With SevenNet-l3i5 (machine-learned potential), we obtain for Zn$_{4}$TiHf$_{3}$ [Im-3m] an enthalpy of formation of -0.20 eV/atom.
With DFT (r2SCAN), we obtain for CdMgSi$_{2}$P$_{4}$ [I-4] a hole eff. mass (directional harmonic avg.) of 0.373 mₑ, a Hill shear modulus of 40.78 GPa, an E$_{VRH}$ of 105.0 GPa, a maximum phonon frequency at Γ (simulation cell) of 480.4 cm-1, an E$_{mix}$ (ref. MgSiP$_{2}$ and CdSiP$_{2}$, both I-42d) of -2.321 meV atom⁻¹ and a polycrystalline Poisson's ratio ν (Hill average) of 0.287.
Calculations on Cu$_{4}$Sb [I4/m] with DFT (PBEsol) yield an enthalpy of formation of 0.08 eV/atom.
With DFT (r2SCAN), we obtain for Ga$_{3}$BP$_{3}$Sb [Amm2] a minimum optical phonon frequency ω$_{min}$ at the Γ point (imaginary modes negative) of 80.91 cm-1.
Calculations on PtTa [P4/nmm] with DFT (PBEsol) yield a mean atomic volume of 16.4 Å³/atom.
With hybrid DFT (HSE06), we obtain for GeIn$_{2}$S$_{2}$Te$_{2}$ [R3m] a DOS near E$_{F}$ (about ±0.2 eV) of 0.229 states/eV per atom.
Calculations on ZnHgPb$_{4}$Te$_{6}$ [P3m1] with hybrid DFT (HSE06) yield an enthalpy of formation of -0.31 eV/atom.
With PBEsol+SOC, we obtain for CsCl-type CoSi [Pm-3m] a computed band-gap energy of 0.00 eV.